Simulation summary

PBE0-D3(BJ)//ωB97X-D3(BJ) predicts that the gas-phase DEA reaction SnHI3 + e⁻ → SnHI2⁻ + I (remark: not checked against measurements) has a thermodynamic threshold (T = 0 K) of -0.78 eV.
PBE0-D3(BJ)//ωB97X-D3(BJ) gives the gas-phase dissociative electron attachment e⁻ + TiCl → Ti + Cl⁻ (remark: not checked against measurements; a ground state's spin is unsure) a thermodynamic threshold (T = 0 K) of 1.18 eV.
B2GP-PLYP-D3(BJ)//ωB97X-D3(BJ) gives the gas-phase DEA reaction TeF4 + e⁻ → TeF3 + F⁻ (remark: not checked against measurements) a thermodynamic threshold (T = 0 K) of 0.95 eV.
ωB97M-V//ωB97X-D3(BJ) predicts that the gas-phase dissociative ionization e⁻ + NbO2(OH) → NbO(OH) + O⁺ + 2 e⁻ (remark: not checked against measurements) has a thermodynamic threshold (T = 0 K) of 20.47 eV.
r2SCAN-D4//ωB97X-D3(BJ) gives the gas-phase ion-pair formation e⁻ + Ti(OiPr) → Ti⁺ + OiPr⁻ + e⁻ (remark: not checked against measurements; a ground state's spin is unsure) a thermodynamic threshold (T = 0 K) of 9.07 eV.
PBE0-D3(BJ)//ωB97X-D3(BJ) predicts that the gas-phase dissociative electron attachment e⁻ + CH2Br → CH2 + Br⁻ (remark: not checked against measurements) has a thermodynamic threshold (T = 0 K) of 0.20 eV.
r2SCAN-D4//ωB97X-D3(BJ) gives the gas-phase dissociative electron attachment e⁻ + SnCl(OEt) → Sn(OEt)⁻ + Cl (remark: not checked against measurements) a thermodynamic threshold (T = 0 K) of 3.13 eV.
PBE0-D3(BJ)//ωB97X-D3(BJ) gives Cl⁻ formation from gaseous ZrHCl3 by electron-induced ion-pair dissociation, leaving ZrHCl2⁺ (remark: not checked against measurements) a thermodynamic threshold (T = 0 K) of 9.14 eV.
ωB97M-V//ωB97X-D3(BJ) predicts that the gas-phase DI channel e⁻ + PO2F → 2e⁻ + PO2⁺ + F (remark: not checked against measurements) has a thermodynamic threshold (T = 0 K) of 15.95 eV.
B2GP-PLYP-D3(BJ)//ωB97X-D3(BJ) gives the gas-phase dissociative electron attachment e⁻ + SiH(NH2)2 → SiH(NH2)⁻ + NH2 (remark: not checked against measurements) a thermodynamic threshold (T = 0 K) of 2.91 eV.
r2SCAN-D4//ωB97X-D3(BJ) gives the gas-phase electron-impact dissociative ionization RuH2Cl + e⁻ → H⁺ + RuHCl + 2e⁻ (remark: not checked against measurements; a species has a lower, rearranged form; a ground state's spin is unsure) a thermodynamic threshold (T = 0 K) of 16.19 eV.
ωB97M-V//ωB97X-D3(BJ) predicts that the gas-phase dissociative electron attachment e⁻ + C2F5Cl → C2F5⁻ + Cl (parent molecule: chloropentafluoroethane) (remark: not checked against measurements) has a thermodynamic threshold (T = 0 K) of 1.72 eV.
r2SCAN-D4//ωB97X-D3(BJ) gives the gas-phase dissociative electron attachment e⁻ + PhPO3H2 → Ph⁻ + PO(OH)2 (parent molecule: phenylphosphonic acid) (remark: not checked against measurements) a thermodynamic threshold (T = 0 K) of 3.12 eV.
B2GP-PLYP-D3(BJ)//ωB97X-D3(BJ) predicts that the gas-phase dissociative ionization e⁻ + Ir(Me-amd)(CO)2 → Ir(Me-amd)(CO)⁺ + CO + 2 e⁻ (Me-amd: N,N'-dimethylacetamidinato) (remark: not checked against measurements) has a thermodynamic threshold (T = 0 K) of 9.85 eV.
r2SCAN-D4//ωB97X-D3(BJ) predicts that the gas-phase dissociative electron attachment e⁻ + Ta(NtBu)(OH)3 → Ta(OH)3 + NtBu⁻ (remark: not checked against measurements) has a thermodynamic threshold (T = 0 K) of 5.67 eV.
B2GP-PLYP-D3(BJ)//ωB97X-D3(BJ) gives the gas-phase DEA reaction GeCl2Br2 + e⁻ → GeClBr2 + Cl⁻ (remark: not checked against measurements) a thermodynamic threshold (T = 0 K) of 0.16 eV.